Calculated properties

Crystal & Symmetry & Theory & Total magnetic moment per atom [μB/atom] \\
\hline
orthorhombic CdLaCsTe$_{3}$ & Cmcm, no. 63 & HSEsol & 0.00 \\